DFT results

IrRhIn2 [Fm-3m], (110) surface, 11.3 Å film by HSE06 → N(E) within ~0.2 eV of EF 0.344 states/eV per atom
ZrNb2MoN4 [P3m1], neutral Zr vacancy, 32-atom cell, from the pure elements by r²SCAN+SOC (remark: doubtful: it includes the strain energy of another functional's geometry) → formation energy E_f 0.78 eV
CsCdAs(1 0 0) surface [P4/nmm], 9.2 Å thick film by HSE06 → ionisation energy 3.10 eV
Pt₃Sn [P6₃/mmc] by HSE06 → theoretical band gap 0.00 eV